Simulation summary

formula  case  method  spin population (Hirshfeld) of each fluorine atom  Cl Hirshfeld spin population
gaseous GeHF2Cl⁺  doublet, cation of: chlorodifluorogermane  ωB97X-D3(BJ)  0.00  0.97